Simulation summary

Neutral C at an interstitial site (C_i) in YNbSi4 (yttrium niobium silicide) (space group #38) (30-atom cell, chemical potentials of the pure elements) was studied in DFT-PBE (remark: doubtful: it includes the strain energy of another functional's geometry), where its formation energy E_f equals 2.86 eV.

Within DFT (LDA), a neutral K-on-Rb antisite in KRbSn2O3 (space group R-3m) (28-atom cell, from the pure elements) is found to have a formation energy E_f of -0.04 eV.

Within DFT (r2SCAN), a neutral O vacancy (V_O) (next to 1 Mo and 1 Re) in ReMoO6 (rhenium molybdenum oxide) (space group #99) (32-atom cell, chemical potentials of the pure elements) (remark: doubtful) is found to have a formation energy E_f of 3.31 eV.

Within RPBE, a neutral Li antisite on the As site (Li_As) in LiMnAs (lithium manganese arsenide) (space group #129) (24-atom cell, chemical potentials of the pure elements) (remark: doubtful: it includes the strain energy of another functional's geometry) is found to have a formation energy E_f of 2.74 eV.